DFT results

GGA-PBEsol run on tetragonal Ca3Sc2O7 [I4/mmm] finished: volume = 13.4 Å³/atom
mTASK run on cubic ScGaBr6 [Fm-3m], on the lattice of YGaBr6 finished: mean electron mass = 0.44 m_e
LDA run on monoclinic TaNbIr10 [C2/m] finished: calculated band gap = 0.00 eV
GGA-PBEsol run on tetragonal RuRhNi2Cu8 [I4/mmm] finished: volume = 11.6 Å³/atom
GGA-PBEsol run on orthorhombic VFeNi4 [Cmmm] (remark: doubtful) finished: density of states within about 0.4 eV of the Fermi level = 1.084 states/eV per atom, shear modulus (Hill average) = 107.3 GPa, Young's modulus (Hill average) = 277.4 GPa, highest zone-centre vibration of the computed cell = 302.1 cm⁻¹, largest spin moment on one atom = 1.752 μB, Poisson's ratio (Hill average) = 0.293
HSE run on trigonal MgHg2Zn3Te6 [P3m1] finished: calculated smallest direct gap = 1.134 eV, hole mass (harmonic mean over directions) = 0.243 m_e
SevenNet-l3i5 (machine-learned potential) run on trigonal In2CoAu3Sn3 [P3m1] (remark: not the ground state; doubtful: it relaxed to a cell whose proportions differ from the given one's by over 8%; without LO-TO splitting) finished: top optical phonon = 168 cm-1
r²SCAN run on BaVCoP2 [I-4m2], at 6 GPa finished: net moment = 0.42 μB/atom